First-principles data

[r2SCAN] Cd4ZnSe2Te3 [R3m, rhombohedral]: mean electron mass = 0.10 m_e
[HSE06] AgAuGa2Te4 [P1] (remark: doubtful: it relaxed to a cell whose proportions differ from the given one's by over 8%): mean electron mass = 0.86 m_e
[rSCAN] CsRbLi2Br3Cl [Amm2, orthorhombic]: mean electron mass = 0.41 m_e
[GLLB-SC] HgZn3S2Se2 [Amm2]: mean electron mass = 0.12 m_e
[r2SCAN+D3(BJ)] WMo2S5Se [P3m1, trigonal]: mean electron mass = 0.63 m_e
[r2SCAN] CdAlInS4 [I-4]: mean electron mass = 0.28 m_e
[r2SCAN] Pb2Cd2SeTe3 [Pm, monoclinic]: mean electron mass = 0.15 m_e
[r2SCAN+D3(BJ)] In3GaSe2S2 [Cm, monoclinic]: mean electron mass = 0.28 m_e
[PBEsol] BaBi2ZrO6 [R-3, rhombohedral] (remark: doubtful): mean electron mass = 0.63 m_e
[r2SCAN] KAlS2 [C2/c, monoclinic]: mean electron mass = 0.35 m_e
[PBEsol] Sr2HfSe4 [Pbam, orthorhombic]: mean electron mass = 0.46 m_e
[PBEsol] Ti2Pt2AlSb [I-42d] (remark: doubtful): mean electron mass = 0.58 m_e